r2SCAN+D3(BJ) gives substitutional Te on the Se site (Te_Se) in CdI2-type tin(IV) selenide (1 of 18 replaced) a substitutional energy of 0.56 eV. GGA-PBEsol predicts that substitutional Lu on the Sc site (Lu_Sc) (12-fold site) in MoSc6As2 (space group P-62m) (1 of 18 replaced) has a substitutional energy of 0.37 eV. GGA-PBEsol gives substitutional In on the Sn site (In_Sn) (next to 3 Mg and 6 Yb) in SnMgYb (space group P31m) (1 of 9 replaced) a substitutional energy of 0.67 eV. r2SCAN meta-GGA predicts that Ba substituting for Ca in CaPdBN (space group P4/nmm) (1 in 16) has a substitutional energy of 1.16 eV. r2SCAN meta-GGA predicts that substitutional Fe on the Al site (Fe_Al) in AlLaCa2N (space group P2/m) (1 of 6 replaced) has a substitutional energy of 2.18 eV. r2SCAN+rVV10 predicts that substitutional Cd on the Mg site (Cd_Mg) (12-fold site) in Ag4YMg8 (space group C2/m) (1 of 16 replaced) (remark: doubtful: it includes the strain energy of another functional's geometry) has a substitutional energy of -0.16 eV. GAM gives substitutional In on the Mg site (In_Mg) in Co2MgB2 (space group I4/mmm) (1 of 5 replaced) a substitutional energy of 0.05 eV. GGA-PBEsol predicts that Cu substituting for Pd (next to 2 Ga, 8 Pd and 2 Zr) in ZrPd6Ga (space group P4/mmm) (1 in 24) has a substitutional energy of 0.34 eV. MACE-MPA-0 (machine-learned potential) gives substitutional Cu on the Si site (Cu_Si) in Cr3Si-type trimolybdenum silicide (1 of 8 replaced) a substitutional energy of 1.53 eV. r2SCAN meta-GGA gives substitutional Bi on the vanadium site (Bi_V) in VSrO3 (space group P2_1/m) (1 of 6 replaced) a substitutional energy of 5.23 eV. SevenNet-l3i5 (machine-learned potential) gives substitutional Fe on the Pd site (Fe_Pd) in PdTe2 (palladium ditelluride) (space group P-3m1) (1 of 9 replaced) a substitutional energy of 0.61 eV. HSE06 hybrid DFT predicts that As substituting for Ni in Ni (space group Fm-3m) (1 in 27) (remark: doubtful: it includes the strain energy of another functional's geometry) has a substitutional energy of -1.78 eV.